DFT (LDA) run on C1 Mo1 N1 Nb1 (space group R3m, #160), W substitutional on Mo (WMo), 1 of 7 replaced finished: D(E) averaged from about 0.4 eV below to about 0.4 eV above EF = 0.383 states/eV per atom
LAK run on Pb1 S1 (space group P6_3mc, #186) finished: calculated lowest direct bandgap = 1.395 eV; vs lab value: Pb1 S1 (rocksalt, Fm-3m): smallest direct gap 0.41 eV (300 K)
PW91 run on Rh1 Ru1 (space group R-3m, #166), (11-20)-oriented surface, 4.0 Å thick layer finished: D(E) averaged from about 0.2 eV below to about 0.2 eV above EF = 1.495 states/eV per atom
rev-vdW-DF2 run on In1 N5 Sc4 (space group Immm, #71), (010)-oriented surface, 4.6 Å thick layer (remark: doubtful: it includes the strain energy of another functional's geometry) finished: specific surface energy = 1.31 J m-2
DFT (r2SCAN) run on O4 Ru1 W1 (space group P-42_1m, #113), (100)-oriented surface, 4.8 Å thick layer (remark: doubtful: it includes the strain energy of another functional's geometry) finished: specific surface energy = 1.43 J m-2
PBE0@PBE run on Ga3 In2 P5 (space group Imm2, #44), (100)-oriented surface, 4.0 Å thick layer finished: calculated band gap Eg = 3.20 eV; vs lab value: Ga0.6In0.4P (alloy, F-43m): optical gap 1.85 eV (continuous film 3-3.5 nm thick on GaP(111), made by In ion implantation and annealing, optical absorption edge extrapolation)
DFT (r2SCAN) run on L21 LaCu2In, (110)-oriented surface, 4.8 Å thick layer finished: electron work function = 2.67 eV
DFT (PBE) run on Be3 Hg1 S2 Se2 (space group R3m, #160), (11-20)-oriented surface, 9.1 Å thick layer finished: ionization potential = 5.22 eV